Computed values

Task: estimate the PBEsol on HSE06 geometries result for O_C-Mg_C in cubic diamond (C) (charge +1, spin 3/2, about Cs symmetry, nucleus: Mg with 1 O at 1.72 Å and 10 C at 1.87 to 2.58 Å, part of the defect, 2.35 Å from the atom with the most spin) (remark: the ground state is unsure).
Answer: ²⁵Mg quadrupolar coupling constant CQ -21.4 MHz and Voronoi spin population of the atom 0.133 electrons

Task: estimate the PBEsol on r²SCAN+rVV10 geometries result for V-doped anatase TiO₂ (4 V on Ti sites and 1 Ti vacancy per 12 formula units) (relaxed to zero stress, lowest-energy configuration sampled, SG P1, axes as in ideal anatase, a ≤ b) (remark: not checked against measurements).
Answer: a-axis Born effective charge averaged over the Ti atoms 6.44 e, average Z*bb(Ti) 6.32 e, average c-axis Born charge of titanium 5.74 e, a-axis Born effective charge averaged over the V atoms 6.23 e, average Z*bb(V) 6.05 e and average c-axis Born charge of vanadium 5.32 e

Task: estimate the r²SCAN+rVV10 result for O₃ on clean tetragonal SrTiO₃(001) with an outermost TiO₂ layer (intact molecule, surface coverage 0.83 nm^-2) (remark: the gap nearly closes, so it's sensitive to the cell and method; the real surface's reconstruction is left out).
Answer: shortest O-Ti bond length between adsorbate and surface 2.07 Å and maximum adsorption-induced O–O bond length change 0.089 Å

Task: estimate the BEEF-vdW on rescaled rev-vdW-DF2 geometries result for near-surface diffusion of B deeper into Ni/Si-terminated NiSi(010) (in the b < a < c setting, B surface density 1.7 atoms/nm², from the most stable site in the top 2.15 Å to the most stable site 2.15 to 4.3 Å below the surface) (remark: not checked against measurements; a host atom moved far off its site; metastable, as a structure with a displaced host atom lies over 1 eV lower; the saddle leads to a state with a displaced host atom; not the effective barrier, as the route passes a lower minimum that would trap the atom).
Answer: transition-state energy relative to the initial state, excluding zero-point energy 0.66 eV

Task: estimate the ωB97X-D3(BJ) result for the gas-phase reaction V(N(CH₃)₂)4 + OH → V(CH₃NCH₂)(N(CH₃)₂)3 + H₂O (remark: a ground state's spin is unsure).
Answer: q_V (Hirshfeld, product 1) 0.36 e

Q: What does DFT-PBEsol give for the band of the Si-O stretch of O bonded to Mo and Si (mixed with the symmetric Mo-O stretch of O bonded to Mo; Mo-O stretch of O bonded to Mo and Si; one mode per cell) at the reacting site after the step O-SiMe3* + MoO2Cl2 → O-MoO2Cl* + SiMe3Cl (earlier: SiMe3(NMe2) binds at O-H and loses NMe2 as HNMe2) on SiO₂(101) (α-cristobalite, 4.9 single silanols/nm²) (lateral cell size 1.6 nm²) (remark: the product may have lower forms)?
A: The average length of the bonds undergoing the stretching vibration is 1.641 Å.

Task: estimate the optB88-vdW//rev-vdW-DF2 result for the reaction Ti(CH3)2Cp2* → Ti(CH2)(CH3)Cp2* + H* on N/Ti-terminated TiN(100) (remark: this method puts whole depositions too far uphill).
Answer: energy change of the surface reaction, each species adsorbed on its own 0.86 eV

Q: What does HSE06 on r²SCAN geometries give for an O atom (bonded to 3 Ga; 3.80 Å from the defect) at interstitial H (charge -1; as H on metal; nearest metals Ga at 1.7 Å, Ga at 1.8 Å, Ga at 2.6 Å, Ga at 2.9 Å and Ga at 3.2 Å) in amorphous Ga2O3 (remark: such values missed their lab check; a learned potential made the glass; usually not the lowest form at this charge; the sign means little, as η is near 1)?
A: The ¹⁷O QCC (C_Q) is -5.16 MHz.

Q: What does DFT-HSE06 give for copper substituting for gallium near the interface of amorphous Al₂O₃ on amorphous InGa₃Zn₂O₈ (site in the amorphous InGa₃Zn₂O₈ film, 0.4 Å off interface 1, CN = 4 (O)) (remark: one site in one model; includes a wider rearrangement of the stack; involves a charge at which the stack's own anions bond to each other; not converged with the cell's size; an unsure charge correction; a broken-symmetry spin state; its depth differs with its charge)?
A: The U_eff (q = +3) is -1.85 eV.

Task: estimate the rev-vdW-DF2 result for Al(CH3CH(CH2)CH3)2(iPr-amd) adsorbed on Al-terminated NiAl(100) (iPr-amd: N,N'-diisopropylacetamidinate) (remark: this method missed its lab check on binding energies).
Answer: free energy of adsorption with harmonic vibrational contributions at 200 °C and 10 Pa -0.27 eV, free energy of adsorption with harmonic vibrational contributions at 300 °C and 10 Pa 0.11 eV and free energy of adsorption with harmonic vibrational contributions at 400 °C and 10 Pa 0.48 eV

Task: estimate the PBEsol with a finer k-mesh on r²SCAN+rVV10 geometries result for a shorted capacitor of polar (Pca21) Hf0.5Zr0.5O2 (111) between Rh(111) electrodes (6 cation planes thick, ordered alloy, fcc Rh strained to fit the film, abrupt single-domain model, polarization counted from cubic fluorite, with 1/2 F added for each outermost cation at its top interface, at the top electrode) (remark: the same calculation in r2SCAN+rVV10 missed its lab check; rough, as the potential in the film isn't linear; includes any change in the interface's bonding).
Answer: change in electron Schottky barrier height on polarization reversal (P away from minus toward the electrode) -0.36 eV

Q: What does ωB97M-V/SMD//B3LYP-D4 with 12 explicit outer waters give for the aqueous equilibrium [Mn(C2H3O2)(H2O)4]⁺ + C2H3O2⁻ ⇌ [Mn(C2H3O2)2(H2O)3] + H2O (ligand, in any protonation state: acetate) (remark: this method missed its lab check; the method's mean absolute error on like measurements is 2.5 log units; a structure keeps a stray imaginary mode)?
A: The log10 of the association constant at 25 °C is 3.0 and the standard reaction free energy ΔG° at 25 °C is -17.1 kJ/mol.

Task: estimate the r²SCAN ΔSCF result for an In atom (neighbours O at 2.13, 2.14, 2.19, 2.23 and 2.29 Å; H at 1.95 Å; nearest metal Zn at 3.12 Å; 1.94 Å from the defect) at an O vacancy holding two H (charge 0; as two H on metals; the missing O was bonded to 3 In; nearest metals In at 1.9 Å, In at 2.3 Å, In at 2.4 Å, Zn at 3.2 Å and Zn at 3.3 Å) in amorphous In-Zn oxide (In:Zn = 1:1) (remark: not checked against measurements; a learned potential made the glass; includes a lasting rearrangement of the glass).
Answer: indium 3d core-level binding energy minus its mean value in the film without defects -0.12 eV

Task: estimate the DFT-r2SCAN result for Ge_La-Ge_La in hexagonal La₂O₃ (charge -2, on the O site with 4 La at 2.37 to 2.45 Å, atom: Ge with 3 O at 1.83 to 2.10 Å, part of the defect).
Answer: ground-state Bader charge of Ge 1.22 e

Q: What does harmonic transition-state theory on RPBE//rev-vdW-DF2 give for Co(CH₂CHCH₂)(CO)₃(ads) → Co(CO)₃(ads) + CH₂CHCH₂(ads) on CoSi₂(111) (Si termination, Si precoverage 16.1 nm⁻²) (simulation cell of 1.49 nm² in the surface plane) (remark: may be too fast, as any rise to the separated fragments isn't counted)?
A: The log10 of the rate constant of the forward reaction in s⁻¹ at 200 °C is -1.4, the log10 of the rate constant of the forward reaction in s⁻¹ at 300 °C is 1.2, the log10 of the rate constant of the forward reaction in s⁻¹ at 400 °C is 3.1 and the log10 of the reactive sticking coefficient at 300 °C is -17.1.

Task: estimate the r²SCAN with HSE06 band edges result for the point defect Ga_Si in zircon (ZrSiO₄) (growth conditions chosen to minimise the dopant's formation energy, chemical potentials of -3.57 eV (Ga) and -7.11 eV (Si) referenced to the elements) (remark: not checked against measurements).
Answer: charge-state +1 formation energy (EF at the VB maximum) 3.09 eV, charge-state -1 formation energy (EF at the VB maximum) 3.65 eV and ΔHf (EF = E_VBM + Eg/2) 0.43 eV

Task: estimate the DD-r²SCAN result for the point defect Al_C in 4H-SiC (at a cubic (k) C lattice site, total spin moment 2 μB in the +3 charge state and 1 μB in the +2 charge state) (remark: the spin is unsure; the same atoms are lower as another defect; such barriers missed their lab check, and real ones can be far lower).
Answer: classical hole capture barrier at charge +2 from the configuration coordinate diagram 0.08 eV and hole capture barrier from Marcus theory (initial charge state +2) 0.06 eV

Task: estimate the binary-encounter-Bethe (BEB) theory on G0W0 levels//ωB97X-D3(BJ) result for gaseous In(OAc)2 (name: bis(acetato)indium) (remark: not checked against measurements).
Answer: E(σ_max) for electron-impact ionization 88 eV

Q: What does DFT-r2SCAN give for rs-AlN with 16.7 cation% Ga and 16.7 cation% Y (relaxed lattice parameters and positions (zero stress), one Al₃₂Ga₈Y₈N₄₈ SQS, no configurational averaging) (remark: not checked against measurements)?
A: The a lattice parameter is 4.259 Å.

Q: What does DFT-r2SCAN give for a Ga atom (bonded to 6 O; to 5 O without the defect; 3.96 Å from the defect) at interstitial H (charge -1; as H on metal; nearest metals Ga at 1.6 Å, Ga at 2.3 Å, Ga at 2.6 Å, Ga at 3.0 Å and Ga at 3.2 Å) in amorphous Ga-Zn-O with Ga:Zn = 5:1 (remark: such values missed their lab check; a learned potential made the glass; usually not the lowest form at this charge)?
A: The ⁷¹Ga quadrupole coupling constant (C_Q) is -18.2 MHz and the asymmetry parameter of the nuclear quadrupole interaction is 0.42.

Q: What does transition-state theory on PBEsol give for a single Mg adatom at a close-packed step on vicinal V(110) (remark: the same calculation in r2SCAN+rVV10 missed its lab check on barriers; the search for paths was incomplete; a saddle lies slightly off the traced path; only a scale, as the barrier is under 3 kT)?
A: The terrace diffusion hop rate per path at 25 °C is 2.9e+11 s⁻¹, the terrace diffusion hop rate per path at 100 °C is 4.1e+11 s⁻¹, the terrace diffusion hop rate per path at 250 °C is 6.1e+11 s⁻¹ and the terrace diffusion hop rate per path at 400 °C is 7.5e+11 s⁻¹.

Q: What does LAK ΔSCF on r²SCAN geometries give for a Hf atom (bonded to 6 O at 1.94 to 2.23 Å; 2.9 Å from the defect's centre; 3.0 Å into the monoclinic HfO2(010) from the electrode's outer plane) at H on O's site (2.0 Å into the monoclinic HfO2(010) from the electrode's outer plane) in a stack of TiN(001)/m-HfO₂(010)/TiN(001) (+7.5 O/nm²) (remark: atoms' shifts narrowly missed their lab check; one small model of the interface; includes a wider rearrangement of the stack; atoms move off their sites; the oxide's binding energies are probably too high)?
A: The Hf 4f binding-energy shift from gaseous HfF₄ (Fermi-level reference for the solid, vacuum-level reference for the gas) is -8.75 eV.

Task: estimate the PBE0-D3(BJ)/SMD//B3LYP-D4 result for the attack of HF₂⁻, accompanied by NH₄⁺, that cleaves the Ge–Si bond of GeH(SiH₃)(OH)-SiH₃ (a molecular model of SiGe) in water (1 M pre-complexed etchant, +3 explicit H2O, direct reaction, no adduct formed) (remark: this method missed its lab check; ωB97M-V's barriers for Ge and SiGe are far above those from measured etch rates).
Answer: maximum Gibbs energy rise from the reactants or any minimum to a later transition state at 25 °C 141.9 kJ/mol and lg(k/s⁻¹) per bond from Eyring theory at 25 °C and c(preassociated etchant) = 1 mol/L -12.1

Q: What does harmonic transition-state theory on r²SCAN+rVV10//rev-vdW-DF2 give for dissociation of adsorbed WOF₄ into WOF₃* and F* on Si-terminated WSi₂(112) (tetragonal phase) bearing 4.8 CH₃ per nm² (simulation cell of 1.24 nm² in the surface plane) (remark: the same calculation in rev-vdW-DF2 missed its lab check on clean surfaces' barriers; the layer rearranges into a higher form than its reference, and a lower one may exist; may be too fast, as any rise to the separated fragments isn't counted)?
A: The log10 of the rate constant of the forward reaction in s⁻¹ at 200 °C is -2.8, the log10 of the rate constant of the forward reaction in s⁻¹ at 300 °C is -0.3, the log10 of the rate constant of the forward reaction in s⁻¹ at 400 °C is 1.5 and the log10 of the reactive uptake coefficient at 300 °C, excluding site blocking by the layer is -13.0.

Q: What does HISS give for the point defect Ni_Sn in rutile SnO₂ [P4₂/mnm, No. 136] (overall spin moment 3 μB when the defect charge is -1, 2 μB when it is -2) (remark: the spin is unsure; such values missed their lab check)?
A: The E_rel (q = -1, from the q = -2 geometry) is 0.82 eV, the Huang–Rhys factor for lattice relaxation after the charge-state change -2 → -1, evaluated in charge state -1 is 12, the effective phonon energy ħΩ in charge state -1, along the -1/-2 configuration coordinate is 62 meV, the E_rel (q = -2, from the q = -1 geometry) is 0.82 eV, the Huang–Rhys factor for lattice relaxation after the charge-state change -1 → -2, evaluated in charge state -2 is 13 and the effective phonon energy ħΩ in charge state -2, along the -1/-2 configuration coordinate is 60 meV.

Task: estimate the ωB97M-V//ωB97X-D3(BJ) result for the gas-phase dissociation S(NHMe)(NEtMe)⁺ → S(NEtMe) + NHMe⁺ (rearranged) (remark: not checked against measurements).
Answer: dissociation energy at 0 K 0.97 eV

Task: estimate the DFT-r2SCAN result for oxygen interstitial near the heterointerface of an amorphous HfO₂ film on amorphous SiO₂ (4.0 Å from interface 1 in a-SiO₂, bonded to 2 O for q = +2 and to 3 Hf for q = -2, EF at the VBM of a-HfO₂, relative to O₂ molecules) (remark: one site in one model; the defect moves or rebonds away from this site; its depth differs with its charge; not checked against measurements).
Answer: formation energy, charge state -1 2.27 eV

Q: What does DFT-HSE06 give for Zr_Al-F_O in alpha-Al₂O₃ (charge -1, spin 1/2, about C1 symmetry, nucleus: O with 3 Al at 1.81 to 1.98 Å and 1 Zr at 2.15 Å, 2.15 Å from the atom with the most spin)?
A: The ¹⁷O A-tensor eigenvalue of smallest magnitude is -0.07 MHz, the oxygen-17 hyperfine interaction tensor eigenvalue with the middle absolute value is 0.59 MHz, the ¹⁷O A-tensor eigenvalue of largest magnitude is -17.3 MHz and the core spin-polarisation contribution to A_iso(¹⁷O) is 3.23 MHz.

Task: estimate the DFT-HSE06 result for Hᵢ-Ca_Hf in baddeleyite-type HfO₂ (μ_tot(q = -2) = 1 μB, μ_tot(q = -3) = 0 μB, q = -2 in a metastable atomic configuration) (remark: one charge is never the lowest (negative U); the pair isn't bound at some charges; the host also self-traps holes; such energies were too low in their lab check).
Answer: vertical emission energy for radiative hole capture at charge state -3 1.33 eV and vertical excitation energy from the VBM to the defect level, initial charge state -2 5.26 eV

Q: What does DFT-r2SCAN give for an O atom (bonded to 2 Ga and 2 Zn; 3.98 Å from the defect) at interstitial H (charge -1; as a hydroxyl; nearest metals Zn at 2.3 Å, Zn at 2.4 Å, Zn at 2.6 Å, Ga at 2.8 Å and Ga at 3.5 Å) in amorphous In-Ga-Zn oxide (In:Ga:Zn = 1:2:1) (remark: such values missed their lab check; a learned potential made the glass; metals trap two of the electrons, and in HSE06 such forms are almost never as stable as charge +1; includes a lasting rearrangement of the glass)?
A: The ¹⁷O QCC (C_Q) is 4.95 MHz and the asymmetry parameter of the nuclear quadrupole interaction is 0.05.

Task: estimate the LAK on r²SCAN geometries result for InGaZnO4 (R3m) with Sn on 6.25% of the Zn sites (7.7×10²⁰ cm⁻³) (crystal with Ga and Zn in separate layers, periodic array of neutral dopants, at the undoped r2SCAN lattice, no spin-orbit coupling) (remark: not checked against measurements; one dopant per cell can't show mixed charge states).
Answer: number of free electrons donated by each dopant atom 2

Task: estimate the DFT-r2SCAN result for the point defect K_Al in AlOs [Pm3̄m, No. 221] (remark: not checked against measurements).
Answer: K impurity formation energy, referenced to bulk K and bulk Al 8.89 eV